DFT results

compound, case, functional, remark, result
anatase cell of 8 TiO2 units with 1 Lu and 1 Ta occupying Ti positions, "space group P2, fully optimized lattice, most stable atomic arrangement found", DD-PBE0 on r2SCAN+rVV10 geometries, not checked against measurements; its symmetry isn't settled; 4f levels left out, calculated VBM–CBM gap 3.63 eV
P21/c monoclinic phase of HfO2 with Al dopants at 12.5% of cation sites and charge-neutralizing O vacancies at 3.12% of sites, "lattice-matched to the polar phase's (111) plane under +2% biaxial strain, own minimum-energy orientation, cation disorder from a single Hf28Al4O62 SQS", HSE06 on r2SCAN+rVV10 geometries, not checked against measurements; the monoclinic phase is strongly distorted, calculated VBM–CBM gap (counting any defect levels) 5.49 eV
polar orthorhombic (Pca21) HfO2 with Ca on 3.12% of the cation sites and compensating vacancies on 1.56% of the O sites, "(111) film, -1% biaxial strain, one Hf31CaO63 SQS, lowest-barrier unconstrained switching path found, 32 f.u.", HSE06 on r2SCAN+rVV10 geometries, -, calculated VBM–CBM gap (at the transition state) 5.35 eV
tetragonal (P42/nmc) ZrO2 with uncompensated vacancies on 6.25% of the O sites, "stress-free, Zr32O60 cell", HSE06 on r2SCAN+rVV10 geometries, not checked against measurements, calculated VBM–CBM gap (counting any defect levels) 1.53 eV
"Mg:HfO2 in the non-polar Pbcn phase, with Mg on 3.12% of cation sites and compensating V_O on 1.56% of O sites", "lattice-matched to the polar phase's (001) plane under -3% biaxial strain, own minimum-energy orientation, cation disorder from a single Hf31MgO63 SQS", LDA, not checked against measurements, calculated VBM–CBM gap (counting any defect levels) 3.96 eV
w-SiC with a 180° domain wall on (11-20), "polarity boundary, armchair orientation", r2SCAN+rVV10, not checked against measurements; small changes of the gap are unreliable, "calculated VBM–CBM gap (of a single domain, on the supercell's k-mesh) 2.61 eV; calculated VBM–CBM gap (with the walls, on the supercell's k-mesh) 2.70 eV; VBM energy measured from the VBM of a single domain 0.02 eV; Ec − Ec(single domain) 0.11 eV"
P21/c monoclinic phase of Hf0.5Zr0.5O2 with Be dopants at 3.12% of cation sites and charge-neutralizing O vacancies at 1.56% of sites, "lattice-matched to the polar phase's (111) plane under +2% biaxial strain, own minimum-energy orientation, cation disorder from a single Zr16Hf15BeO63 SQS", r2SCAN, not checked against measurements, calculated VBM–CBM gap (counting any defect levels) 4.12 eV
4-layer stack of BN in Ab Bc Cb Ac stacking, "site order: bottom to top, uppercase = anion", LDA, not checked against measurements, calculated VBM–CBM gap 3.98 eV
1L-NbOCl2 in the NbOI2-type phase, "biaxial strain: +4%, starting geometry for relaxation: polar", HSE06 on r2SCAN+rVV10 geometries, not checked against measurements, calculated VBM–CBM gap 2.07 eV
polar orthorhombic (Pca21) ZrO2 with Cd on 3.12% of the cation sites and compensating vacancies on 1.56% of the O sites, "fully relaxed, single Zr31CdO63 SQS", r2SCAN+rVV10, not checked against measurements, calculated VBM–CBM gap (counting any defect levels) 3.55 eV
AbA-BcB-CbC-stacked 3-layer MoSe2, "site order: bottom to top, uppercase = anion", optB86b-vdW, not checked against measurements, calculated VBM–CBM gap 1.03 eV
polar orthorhombic (Pca21) Hf0.5Zr0.5O2 with Ti on 6.25% of the cation sites, "(111) film at +3% biaxial strain, one quasi-random Hf15Zr15Ti2O64 cell, lowest unconstrained path found for polarization reversal in 32 formula units", HSE06 on r2SCAN+rVV10 geometries, -, calculated VBM–CBM gap (at the transition state) 4.91 eV
polar orthorhombic HfO2 (space group Pca2_1) with 3.12% of the cations replaced by La and 1.56% of the anions replaced by F, "fully relaxed, single Hf31LaO63F SQS", PBEsol, not checked against measurements, calculated VBM–CBM gap (counting any defect levels) 4.28 eV
"h-BN-like Ga0.75Sc0.25N with 8.33% B substitution on the cation sublattice, layers constrained to be planar", "fully relaxed, single Ga32Sc12B4N48 SQS", HSE06 on r2SCAN+rVV10 geometries, this method missed its lab check, calculated VBM–CBM gap (counting any defect levels) 2.73 eV
rutile TiO2/SnO2 (001) superlattice, "1 and 3 cation planes in turn, stress-free, space group Cmmm", HSE06 on r2SCAN+rVV10 geometries, not checked against measurements, calculated VBM–CBM gap 3.75 eV
polar Pca2₁ phase of ZrO2 with 12.5 cat.% La and 12.5 cat.% Ta, "0 GPa, one Zr24La4Ta4O64 quasirandom supercell, lowest of the unconstrained ferroelectric switching paths found, 32 formula units", HSE06 on r2SCAN+rVV10 geometries, the polar phase is strongly distorted, calculated VBM–CBM gap (at the transition state) 5.31 eV
wurtzite Al0.75Sc0.25N with La on 8.33% of the cation sites, "(0001) film at -1% biaxial strain, one quasi-random Al32Sc12La4N48 cell", LDA, the same calculation in HSE06 missed its lab check, calculated VBM–CBM gap (counting any defect levels) 2.54 eV
"HfO2 (polar orthorhombic, Pca2_1) co-doped with Y on 3.12% and Sc on 3.12% of cation sites, with charge-compensating vacancies on 1.56% of the O sublattice", "σ = 0, one Hf30YScO63 SQS supercell, coherent polarization reversal with polar/spacer layer exchange", HSE06 on r2SCAN+rVV10 geometries, another path to the same state is lower, calculated VBM–CBM gap (at the transition state) 5.35 eV
wurtzite Al0.75Sc0.25N with 12.5% Zn on the cation sublattice compensated by V_N on 4.17% of N sites, "no applied stress, one quasirandom Al30Sc12Zn6N46 supercell, single-domain homogeneous reversal by way of the h-BN-type structure", HSE06 on r2SCAN+rVV10 geometries, -, calculated VBM–CBM gap (at the transition state) 1.18 eV
polar orthorhombic (Pca21) ZrO2 with Sc on 6.25% of the cation sites and compensating vacancies on 1.56% of the O sites, "(001)-oriented film at -2% biaxial strain, single Zr30Sc2O63 special quasirandom structure", HSE06 on r2SCAN+rVV10 geometries, not checked against measurements, calculated VBM–CBM gap (counting any defect levels) 4.91 eV
"polar o-phase HfO2 with Zr on 75% of cation sites, the dopants occupying neighbouring cation planes one after another, perpendicular to the Pca2_1 c axis", "polar–spacer layer exchange pathway, uniform ferroelectric switching in a Zr24Hf8O64 supercell at zero stress", HSE06 on r2SCAN+rVV10 geometries, another path to the same state is lower, calculated VBM–CBM gap (at the transition state) 6.27 eV
wurtzite-type GaN with strontium substituted on 12.5% and zirconium on 12.5% of the cation sites, "fully relaxed, single Ga36Sr6Zr6N48 SQS", LDA, the same calculation in HSE06 missed its lab check, calculated VBM–CBM gap (counting any defect levels) 0.99 eV
180° DW on (010) in o-Hf0.5Zr0.5O2 (Pca21), "with the tetragonal pattern reversed and the polar layers in register, which is locally Pbca, cations ordered in planes that alternate along c", r2SCAN+rVV10, not checked against measurements, "calculated VBM–CBM gap (of a single domain, on the supercell's k-mesh) 4.51 eV; calculated VBM–CBM gap (with the walls, on the supercell's k-mesh) 4.46 eV; VBM energy measured from the VBM of a single domain -0.01 eV; Ec − Ec(single domain) -0.06 eV"
La-doped anatase TiO2 with 2 La substituting for Ti and 1 oxygen vacancy per 24 formula units, "Pmm2 symmetry, lowest in energy of the configurations tested, relaxed at zero stress", DD-PBE0 on r2SCAN+rVV10 geometries, not checked against measurements; the anatase cell is partly reconstructed; its symmetry isn't settled, calculated VBM–CBM gap 3.24 eV
polar orthorhombic (space group No. 29) ZrO2 with Si on 3.12% of cation sites and uncompensated V_O on 1.56% of the O sublattice, "fully relaxed, single Zr31SiO63 SQS", HSE06 on r2SCAN+rVV10 geometries, not checked against measurements, calculated VBM–CBM gap (counting any defect levels) 1.95 eV
"cerium-doped tetragonal-phase ZrO2 (P42/nmc), doping level 6.25% of cation sites", "lattice-matched to the polar phase's (111) plane under 0% biaxial strain, own minimum-energy orientation, cation disorder from a single Zr30Ce2O64 SQS", HSE06 on r2SCAN+rVV10 geometries, not checked against measurements, calculated VBM–CBM gap (counting any defect levels) 4.28 eV
polar orthorhombic (Pca21) ZrO2 with Al on 6.25% of the cation sites and compensating vacancies on 1.56% of the O sites, "lattice-matched to the polar phase's (001) plane under -3% biaxial strain, own minimum-energy orientation, cation disorder from a single Zr30Al2O63 SQS", HSE06 on r2SCAN+rVV10 geometries, not checked against measurements, calculated VBM–CBM gap (counting any defect levels) 5.14 eV
bilayer of GaSe-type Ga2SSe (Se-Ga-Ga-S from the bottom) on H-MoTe2 in AbA CbbC stacking, "anion positions in capital letters, lowest plane first, strained to remove the lattice mismatch", LDA, not checked against measurements, calculated VBM–CBM gap 1.05 eV
P42/nmc-phase ZrO2 whose cation sites are 6.25% La and whose anion sites are 3.12% H, "fully relaxed, single Zr30La2O62H2 SQS", r2SCAN+rVV10, not checked against measurements, calculated VBM–CBM gap (counting any defect levels) 4.26 eV
an antiparallel bilayer of Bi2Se3 on InSe in AbbA CbAcB stacking, "sites lettered from the bottom, anions in capitals, strained to a common lattice", HSE06 on r2SCAN+rVV10 geometries, not checked against measurements, calculated VBM–CBM gap 1.26 eV
rutile-structured TiO2, "(101) epilayer at 25% of the lattice-matching strain for WO2, SG P1", HSE06 on r2SCAN+rVV10 geometries, not checked against measurements; its symmetry isn't settled, calculated VBM–CBM gap 3.42 eV
180° DW on (010) in o-HfO2 (Pca21), "tetragonal pattern retained, polar layers in registry, -2% biaxial strain perpendicular to the polar axis", HSE06 on r2SCAN+rVV10 geometries, not checked against measurements, "calculated VBM–CBM gap (of a single domain, on the supercell's k-mesh) 6.11 eV; calculated VBM–CBM gap (with the walls, on the supercell's k-mesh) 5.99 eV; VBM energy measured from the VBM of a single domain 0.14 eV; Ec − Ec(single domain) 0.03 eV"